* aqueous equilibrium [In(H2O)6]³⁺ + CN⁻ ⇌ [In(CN)(H2O)6]²⁺, ligand, in any protonation state: cyanide: ωB97M-V/SMD//B3LYP-D4 with 12 explicit outer waters plus a DLPNO-CCSD(T) correction found without them (remark: the same calculation in ωB97M-V/SMD missed its lab check; the method's mean absolute error on like measurements is 2.3 log units) log₁₀ K$_{bind}$ (25 °C) 6.4
* amorphous In-Ga oxide (In:Ga = 3:1), O atom (bonded to 2 In and 2 Ga; 3.53 Å from the defect) at interstitial H (charge -1; as a hydroxyl; nearest metals In at 2.4 Å, In at 2.5 Å, In at 2.6 Å, Ga at 2.9 Å and In at 2.9 Å): LAK on r²SCAN geometries (remark: such values missed their lab check; a learned potential made the glass; it may ionize in a larger cell; metals trap two of the electrons, and in HSE06 such forms are almost never as stable as charge +1) C_Q(¹⁷O) -3.44 MHz
* amorphous InGaZnO4 of low density (5.53 g/cm³), O atom (bonded to 2 In and 1 Ga at 1.83 to 2.19 Å), defect-free, quenched sample 5: LAK on r²SCAN geometries (remark: such values missed their lab check; a learned potential made the glass) C_Q(¹⁷O) 4.89 MHz
* 4H-silicon carbide, substitutional P impurity at the Si site adjacent to a missing C atom, 4H polytype, charge +1, on the C site with 4 Si at 1.88 to 1.90 Å and the Si site with 4 C at 1.89 to 1.90 Å, atom: Si with 3 C at 1.86 to 1.88 Å, 1.9 Å from the defect: r²SCAN (remark: the vacancy's electrons may be shared out unevenly) QTAIM atomic charge of Si in the ground state 2.16 e, shift in the QTAIM atomic charge of Si from its value in the defect-free crystal -0.58 e
* an adlayer of atomic F on Al-terminated Al3Ta(110), 1.4 nm² cell: optB88-vdW//rev-vdW-DF2 (remark: not checked against measurements; the surface itself rearranges) average formation energy per adsorbate with respect to F$_{2}$ gas, 10.8 adsorbates/nm² -4.48 eV
* α-cristobalite SiO2(101) with 4.9 single silanols per nm², reaction O-MoCl4* + NH3 → O-MoCl3(NH2)* + HCl (co-reactant's ligand exchange; following O-H* + MoCl5 → O-MoCl4* + HCl; the grafted Mo is bonded to one O of the surface), 1.63 nm² cell: transition-state theory on RPBE//r²SCAN+rVV10 (remark: r2SCAN+rVV10 missed its lab check on barriers; the products lie above the transition state) base-10 logarithm of the per-site rate (s⁻¹, per free site) of barrier crossing from the gas at 1 Torr and 300 °C 0.1, base-10 logarithm of the per-site rate (s⁻¹, per free site) of barrier crossing from the gas at 1 Torr and 400 °C 0.6, log10 of the rate constant in s⁻¹ from the adsorbed state at 100 °C 1.5, log10 of the rate constant in s⁻¹ from the adsorbed state at 200 °C 4.1, log10 of the rate constant in s⁻¹ from the adsorbed state at 300 °C 5.8, log10 of the rate constant in s⁻¹ from the adsorbed state at 400 °C 7.1
* CoAl (cobalt aluminide) [Pm$\bar{3}$m], isolated [100] nanowire with a diameter of 0.96 nm, made, 18 atoms per repeat, as Al9Co9: PBEsol max. site magnetic moment 1.29 μB, minimum atomic magnetic moment m$_{min}$ (negative when opposite to the largest moment) -0.06 μB, summed site magnetic moments Σm_i per 18-atom cell 2.78 μB
* interstitial H in amorphous In-Ga oxide (In:Ga = 1:5), mean over sites: DD-PBE0 + transition-state theory with r²SCAN prefactors (remark: a learned potential made the glass; not checked against measurements) order of magnitude (log10) of the per-second rate at which the proton moves to another O by its lowest-barrier hop at 100 °C, charge state +1 2.6, order of magnitude (log10) of the per-second rate at which the proton moves to another O by its lowest-barrier hop at 250 °C, charge state +1 5.6, order of magnitude (log10) of the per-second rate at which the proton moves to another O by its lowest-barrier hop at 400 °C, charge state +1 7.3
* the reaction Ru(EtCp)* → Ru* + (EtCp)* on Ru(10-15): rev-vdW-DF2 transition-state Ru–C bond length for the bond being broken 3.08 angstrom, absolute value of the transition-state imaginary frequency, frozen slab 54 cm^-1, net atomic Bader charges summed over the adsorbate in the transition state -0.46 e, change in forward activation energy on including zero-point energy -0.06 eV
* aqueous half-reaction [Co(NH3)2(H2O)4]³⁺ + e⁻ ⇌ [Co(NH3)2(H2O)4]²⁺: r²SCAN-D4/SMD//B3LYP-D4 with no outer waters and a literature proton hydration energy (remark: the same calculation in ωB97M-V/SMD missed its lab check; the method's mean absolute error on like measurements is 0.26 V) standard potential E° vs. SHE 1.23 V
* wurtzite BeO [P63mc], N on O's site: r²SCAN with HSE06 band edges (remark: the host's gap may be too narrow; this method missed its lab check) (2+/1+) level relative to the valence band maximum 0.86 eV, (2+/1+) level's depth below the conduction band minimum 8.70 eV, (1+/0) level relative to the valence band maximum 1.43 eV, donor ionization energy (1+/0) 8.13 eV, acceptor ionization energy (0/1-) 2.84 eV, (0/1-) level's depth below the conduction band minimum 6.72 eV
* gaseous aluminium trichloride dimer (Al2Cl6), Cl atom (bonded to Al; one of 4 alike), isolated molecule: r²SCAN ΔSCF on r²SCAN+rVV10 geometries (remark: its lab check passed, but lacked some of these elements) Cl 2p3/2 binding energy (referenced to the vacuum level, calibrated to one measured line) 206.16 eV, ΔBE(Cl 2p3/2) vs. Cl bonded to H in HCl(g) -1.23 eV, initial-state contribution to the Cl 2p3/2 core-level shift relative to Cl bonded to H in gas-phase HCl -0.14 eV, final-state contribution to the Cl 2p3/2 core-level shift relative to Cl bonded to H in gas-phase HCl -1.09 eV
* Si-Ge bond oxidation in an aqueous medium with HO$_{2}$⁻ as the oxidant (SiGe represented by a Si(GeH$_{3}$)$_{2}$F-GeH$_{3}$ cluster), 3 further explicit waters, etchant at 1 mol/L, multistep oxidation: r²SCAN-D4/SMD//B3LYP-D4 (remark: this method missed its lab check; rough, as its top isn't a saddle; ωB97M-V's barriers for Ge and SiGe are far above those from measured etch rates) overall free-energy barrier ΔG‡ (25 °C, largest climb from the reactants or any earlier minimum, even an off-pathway one) 42.9 kJ mol⁻¹, lg(k/s⁻¹) per bond from Eyring theory at 25 °C and c(etchant) = 1 mol/L 5.3
* peroxo species hosting self-trapped holes (charge state +2) in amorphous In-Ga-Zn-O (cation composition 2:1:2): HSE06 (remark: a learned potential made the glass; not checked against measurements, and a related check on crystals missed) standard deviation among valence-band-edge sites of the +2/0 charge-state transition level 0.27 eV, standard deviation σ of the height of the (+2/0) defect transition level above the valence band edge, over sites at the VB top 0.29 eV
* amorphous Al$_{2}$O$_{3}$ with 7.2 OH/nm², reaction O-[C3H7Cl2Si]* + MoO2Cl2 → O-MoOCl2(O[C3H7Cl2Si])* at a full inhibitor layer of trichloro(propyl)silane (bound by Si(nPr)Cl3 + H* → SiC3H7Cl2* + HCl; 2.7 per nm²), less one molecule per cell,, 1.11 nm² cell, gas at 10 Pa: transition-state theory on HSE06-D3(BJ)//r²SCAN+rVV10 (remark: not checked against measurements; from a constrained structure, not a true saddle; one patch of a glass that a learned potential made; the slab has a lower form; with estimated vibrations) log10 of the rate constant from the adsorbed state in s⁻¹ at 400 °C 4.5
* gaseous HfH2F2⁺, doublet, rearranged, cation of: difluorodihydridohafnium: ωB97X-D3(BJ) ZPVE 0.463 eV, lowest harmonic vibrational frequency 41 cm^-1, max. harmonic vib. freq. 4214 cm^-1
* first transition state in the aqueous cleavage of the Si-O bond of Si(OH)2-O in the ring Si(OH)2O(Si(OH)2O)3 (a cluster model of SiO2) by F⁻, 3 further explicit waters, etchant at 1 mol/L, associative path; at this point: Si-F forms: B3LYP-D4/C-PCM internuclear distance of the scissile Si–O bond to the leaving group 1.633 angstrom, imag. freq. (abs. value) 184 cm^-1, r(Si–F, forming) 2.141 angstrom, angle between the incoming and leaving groups at the reaction center 84 degrees
* Mo (110), bare, reaction [C5H7O2]* + Mo(CO)6 → [C5H7O2]Mo(CO)5* + CO at a full inhibitor layer of acetylacetone (enol) (bound by Hacac → C5H7O2* + ½ H2; 3.3 per nm²), less one molecule per cell,, 1.54 nm² cell: optB88-vdW//r²SCAN+rVV10 (remark: not checked against measurements; other bonds change too) ΔE$_{r}$ for forming the adsorbed products from the non-interacting reactants -1.31 eV, overall reaction energy, separated reactants to separated products -1.37 eV
* beta-Si$_{3}$N$_{4}$ (0001) with 6.0 OH and 6.0 NH groups per nm², reaction O-H* + Hf(NO3)4 → O-Hf(NO3)3* + HNO3, 1.50 nm² cell: rev-vdW-DF2//r²SCAN+rVV10 (remark: r2SCAN+rVV10 missed its lab check on barriers; the slab has a lower form) TS energy relative to separated reactants -0.45 eV
* a-InGaZnO (In:Ga:Zn = 3:1:2), O atom (bonded to 1 Ga and 2 Zn; to 1 In, 1 Ga and 2 Zn without the defect; 3.08 Å from the defect) at an O vacancy (charge 0; the missing O was bonded to 1 In, 1 Ga and 2 Zn; nearest metals In at 1.4 Å, Zn at 1.8 Å, Zn at 2.6 Å, Ga at 3.0 Å and Ga at 3.6 Å): r²SCAN (remark: such values missed their lab check; a learned potential made the glass) C_Q(¹⁷O) 4.61 MHz, quadrupole asymmetry parameter η 0.76
* amorphous In-Zn-O with In:Zn = 1:1, O atom (neighbours Zn at 2.01 Å (which has 4 O), Zn at 2.05 Å (4 O), In at 2.18 Å (6 O), In at 2.19 Å (6 O)), defect-free, quenched sample 1, 1 eV broadening, energy scale calibrated to ZnO's measured peak: LAK with a full core hole on r²SCAN geometries (remark: such values missed their lab check; a learned potential made the glass) O K-edge onset energy (σ = 0.25 Mb) 531.65 eV, O K-edge XAS intensity-weighted average energy (IWAE, 528–548 eV) 538.38 eV, photon energy of the 1st of 2 absorption maxima at the oxygen K edge 533.1 eV, O K-edge XAS peak position (peak 2 of 2) 537.1 eV
* GaAs (F-43m) with 6.25% of the As atoms replaced by Si (1.4×10²¹ cm⁻³), periodic array of neutral dopants, at the undoped r2SCAN lattice, no spin-orbit coupling: TASK on r²SCAN geometries (remark: the same calculation in HSE06 missed its lab check) doping-induced increase in optical bandgap 0.629 eV, hole conductivity effective mass 0.415 m_0, plasma energy E$_{p}$ without background dielectric screening 2.13 eV
* Cu [Fm-3m], r2SCAN structure: r²SCAN ρ₀ × λ, isotropic constant electron mean free path 6.57 ×10⁻¹⁶ Ω m²
* iPrOH adsorbed on Si(110), with one H on each top Si atom, coverage 0.80 per nm², intact: HSE06-D3//r²SCAN+rVV10 (remark: not checked against measurements) E$_{slab}$+ads − E$_{slab}$ − E$_{ads}$,free -0.31 eV